| crystal | system | functional | remark | median migration energy E_m of 4 model cells (deepest site to the peak of the lowest-barrier path across the glass) [eV] |
|---|---|---|---|---|
| amorphous Si46N32C26H28 (SiCN:H, [H] = 21 at.%) | one N2 molecule | PBE0-D3(BJ) on r2SCAN+rVV10 geometries | not checked against measurements; the glass is a bond-switching model; for the intact gas, which may also react with the glass; may be too low, as a cell with no path isn't counted; in some cells the gas only turns or shifts at the saddle, or the gas is partly an ion, which semilocal DFT favours, or counted from a lower form of the glass, or the top is approximate, as no saddle converged | 1.96 |